Calculated properties

(Ba, Ta) co-doped monoclinic Hf₀.₅Zr₀.₅O₂ (P21/c) with 3.12% Ba and 6.25% Ta on the cation sites, no applied stress, one SQS realization with cell contents Zr₁₅Hf₁₄Ta₂BaO₆₄ by r2SCAN+rVV10 -> average Born effective charge of Ta 6.21 e, average Born effective charge of Hf 5.22 e, average Born effective charge of Zr 5.28 e, average Born effective charge of Ba 2.89 e, average Born effective charge of O -2.62 e
elementary step Si₂H₆(ads) + F(ads) → SiH₃SiH₂(ads) + HF(ads) on tetragonal MoSi₂(112) (Si termination) precovered with 14.5 F nm⁻², slab cell with a surface area of 1.24 nm² by RPBE//rev-vdW-DF2 (remark: the surface itself rearranges; the layer rearranges into a lower form than its reference; the layer has a lower arrangement that the search missed; the barrier may be too high, as the path starts above the reactants' lowest state; the layer rearranges into a higher form than its reference, and a lower one may exist; may include a further rebuilding of the surface) -> activation barrier with respect to the separately adsorbed reactants 3.26 eV
fluorine-passivated Si(100)-2×1 surface with one fluorine atom on each dimer atom, etch step F(g) → F (on the site's own Si), with the surface's Si-Si parted (the first reaction of F• near the Si-Si dimer bond of (*Si)2(*SiF)SiF; biaxially strained by -2%), A_cell = 1.14 nm² by HSE06-D3(BJ)//r2SCAN+rVV10 (remark: not checked against measurements) -> energy change on forming the product from the separated reactants -3.44 eV
Co(tmeda)(C₂H₅)Cl* + H* → Co(tmeda)Cl* + C₂H₆* on Co(0001), tmeda: tetramethylethylenediamine by harmonic transition-state theory on RPBE//rev-vdW-DF2 (remark: a pose with a barely broken bond is lower; the barrier may be far too high, as the path may not begin at the reactant's lowest pose; further bonds break past the saddle) -> log10(k_rev/s⁻¹) at 300 °C, per site at unit coverages -10.3
thermal ALD of IrAl on Al/Ir-terminated IrAl(110) from Ir(C2H4)2Cp, then Al(C2H5)3, doses: 10 Pa for 2 s then 100 Pa for 10 s, with 5 s purges by a mean-field microkinetic model on r2SCAN+rVV10//rev-vdW-DF2 (worse than guessing on published processes) (remark: this model missed its lab check; the model has no sink for the precursor's carbon, so any that stays limits growth; no growth of IrAl; that may be false, as this functional puts deposition too far uphill) -> net number of Al atoms deposited per unit area per cycle at 200 °C 0.00 atoms/nm², net number of Ir atoms deposited per unit area per cycle at 200 °C 0.00 atoms/nm²
diamond(111) covered with H, reaction SiH3(g) + H* → SiH4(g) (abstraction by a radical) at a surface C atom, in-plane supercell area 0.88 nm² by HSE06-D3(BJ)//r2SCAN+rVV10 with a CCSD(T) cluster correction (remark: r2SCAN+rVV10 missed its lab check on barriers) -> surface reaction barrier from the adsorbed reactant, E_act 0.79 eV, transition-state energy relative to the separated reactants 0.59 eV, reverse activation barrier measured from the adsorbed final state 0.25 eV, overall barrier height, largest energy difference between any state and a later, higher one, counting desorption 0.79 eV
monoclinic HfO2 in P21/c, Zr on Hf's site next to interstitial N, charge +2, spin 1/2, about C1 symmetry, nucleus: O with 1 N at 1.35 Å and 3 Hf at 2.21 to 2.43 Å, 1.35 Å from the atom with the most spin by HSE06 -> integrated p spin density inside the atomic PAW sphere 0.103 electrons
porous organosilicate glass (SiCOH) with two methyl groups to three Si (modelled as Si27C18O45H54), reaction Si-CH3 + HBr → Si-Br + CH4 of one molecule with one Si-CH3 bond, at one 1.84 Å bond picked for a low product, with the attacked Si bonded to 3 O and 1 C, and the leaving C to 3 H and 1 Si at angles of 110°, 111° and 111° to the bond by r2SCAN on r2SCAN+rVV10 geometries (remark: not checked against measurements; the glass is a bond-switching model) -> energy of the pre-reaction complex relative to the gas-phase molecule and the bare glass -0.06 eV